crystal; symmetry; functional; remark; energy of mixing from Na3Ba3Sb2Bi and Na3Ca3Sb2Bi in the P-62m structure [meV/atom]
Na3BaCa2Sb2Bi; Amm2; HSE12s; doubtful: it includes the strain energy of another functional's geometry; 4.434